Simulation summary

When rhombohedral TiBi2FeO6 (space group R3, No. 146) is calculated with DFT (r2SCAN), the frequency of the lowest Γ-point optical mode (negative values denote imaginary frequencies) is 19.97 cm^-1.
We ran EAM (force field) on monoclinic FeNi8Au2 (space group C2/m, No. 12) and found that its frequency of the lowest Γ-point optical mode (negative values denote imaginary frequencies) is 82.00 cm^-1.
When Na5AgAs2 (space group R-3m) is calculated with PET-OMat-S+D3(BJ) (machine-learned potential), the frequency of the lowest Γ-point optical mode (negative values denote imaginary frequencies) is 57.19 cm^-1.
When tetragonal Co4Cu3 (space group I4/mmm, No. 139) is calculated with EAM (force field), the frequency of the lowest Γ-point optical mode (negative values denote imaginary frequencies) is 77.63 cm^-1.
When CH6F6N3As (space group R-3m) (at 3 GPa) is calculated with rVV10, the frequency of the lowest Γ-point optical mode (negative values denote imaginary frequencies) is 75.41 cm^-1.
When tetragonal Fe6NiGe (space group P4/mmm, No. 123) is calculated with PET-OMat-S (machine-learned potential) (remark: doubtful: it relaxed to a cell whose proportions differ from the given one's by over 8%), the frequency of the lowest Γ-point optical mode (negative values denote imaginary frequencies) is 148.4 cm^-1.
When tetragonal V5MnFe4 (space group P4/mmm, No. 123) is calculated with DFT (r2SCAN) (remark: doubtful), the frequency of the lowest Γ-point optical mode (negative values denote imaginary frequencies) is 83.75 cm^-1.
We ran DFT-PBEsol on Nb4Ta3Mo2 (space group P-3m1) and found that its frequency of the lowest Γ-point optical mode (negative values denote imaginary frequencies) is 83.65 cm^-1.
We ran SevenNet-l3i5 (machine-learned potential) on tetragonal VPt3Zn2 (space group P4/mmm, No. 123) and found that its frequency of the lowest Γ-point optical mode (negative values denote imaginary frequencies) is 50.87 cm^-1.
We ran DFT-PBEsol on Ca2Nb2O7 (space group P21) and found that its frequency of the lowest Γ-point optical mode (negative values denote imaginary frequencies) is 59.50 cm^-1, its mean electronic dielectric constant ε∞ is 4.920 and its zero-frequency electronic refractive index (directional average) is 2.218. As measured, Ca2Nb2O7 (P21) has a refractive index of 2.17 (single crystal, greatest principal value).
We ran PET-MAD-S 1.6 (machine-learned potential) on cubic Zr2Ru6C (space group Fm-3m, No. 225) and found that its frequency of the lowest Γ-point optical mode (negative values denote imaginary frequencies) is 87.97 cm^-1.
We ran SevenNet-l3i5 (machine-learned potential) on tetragonal Fe3Pt2Co5 (space group P4/mmm, No. 123) and found that its frequency of the lowest Γ-point optical mode (negative values denote imaginary frequencies) is 63.11 cm^-1.
When Mo2AsN (space group Pmm2) is calculated with MACE-MPA-0 (machine-learned potential), the frequency of the lowest Γ-point optical mode (negative values denote imaginary frequencies) is 39.30 cm^-1.
When monoclinic Sc2GeO5 (space group C2/c, No. 15) ([010] axis strained uniaxially by -2%) is calculated with DFT (r2SCAN), the frequency of the lowest Γ-point optical mode (negative values denote imaginary frequencies) is 97.18 cm^-1, the mean electronic dielectric constant ε∞ is 3.673 and the zero-frequency electronic refractive index (directional average) is 1.917.
When tetragonal Sr2Y2O5 (space group P4/mmm, No. 123) is calculated with SevenNet-l3i5+D3(BJ) (machine-learned potential), the frequency of the lowest Γ-point optical mode (negative values denote imaginary frequencies) is -123.8 cm^-1.
We ran SevenNet-0 (machine-learned potential) on hexagonal Cr4Al23 (space group P6_3/mmc, No. 194) and found that its frequency of the lowest Γ-point optical mode (negative values denote imaginary frequencies) is 37.58 cm^-1.